compound  theory  length of lattice vector a [angstrom]  unit cell dimension c [angstrom]  density [g/cm³]  mean nearest-neighbour (NN) spacing [angstrom]  distance from cobalt to the closest atom in its first coordination shell [angstrom]  longest Co–neighbour distance in the first coordination sphere [angstrom]
μ-Nb₇Co₆  DFT-PBE  4.971  26.05  8.971  2.544  2.426  3.013